Calculated properties

## clean (110) surface of tantalum, surface Ta atom (bonded to 10 Ta, and to O of the adsorbate; 0.1 Å above the adsorbate-free surface's top heavy atom; one of 2 alike) beside the adsorbed product of the step OMe* → H2C=O* + H* (earlier: OMe is adsorbed alone), adsorbate coverage of 0.81 per nm²
r²SCAN ΔSCF on r²SCAN+rVV10 geometries results
remark: the product may have lower forms
core-level Ta 4f7/2 binding energy (from the Fermi level, calibrated to one measured line): 22.30 eV
core-level Ta 4f7/2 binding-energy shift (relative to the substrate's own line): 0.74 eV
initial-state part of the Ta 4f7/2 shift (relative to the substrate's own line): 0.79 eV
final-state (screening) part of the Ta 4f7/2 shift (relative to the substrate's own line): -0.05 eV